First-principles data

| Compound | System | Method | Distance from As to N (the 3rd nearest N among the neighbors of As and of its starting site) [Å] | Stretching force constant between As and N (the 3rd nearest N among the neighbors of As and of its starting site) [eV/Å²] | Distance from As to N (the 4th nearest N among the neighbors of As and of its starting site) [Å] | Stretching force constant between As and N (the 4th nearest N among the neighbors of As and of its starting site) [eV/Å²] |
|---|---|---|---|---|---|---|
| β-Si₃N₄ | arsenic at the silicon position, net charge -3, off-centre As in the optimised geometry, akin to an interstitial with an adjacent vacancy | r2SCAN meta-GGA | 2.87 | 1.7 | 3.69 | -0.4 |